Calculated properties

Q: What does r²SCAN give for V_O with added F near the a-HfO₂/a-In₃GaZn₂O₈ interface (at a depth of 0.1 Å in amorphous HfO₂ from interface 1) (remark: one site in one model; a lower structure may be missing; not checked against measurements)?
A: The binding energy versus interstitial F 5.7 Å into amorphous HfO₂, positive if bound, p-type limit with E_F at the a-In₃GaZn₂O₈ VBM is 0.30 eV, the E_b (positive if bound) vs. interstitial F 5.7 Å into amorphous HfO₂, E_F at mid-gap of amorphous In₃GaZn₂O₈ is 0.30 eV and the E_bind (> 0 if bound) relative to interstitial F 5.7 Å into amorphous HfO₂, E_F at CBM (a-In₃GaZn₂O₈) is 0.30 eV.